With PBEsol, we obtain for Fe/Ru(0001) (single adatom, B step, triangular microfacet) a distance to the nearest Ru atom (at the step's foot) of 2.38 Å, a Bader charge (at the step's foot) of 0.33 e and a magnitude of its Hirshfeld spin moment (at the step's foot) of 2.99 μB.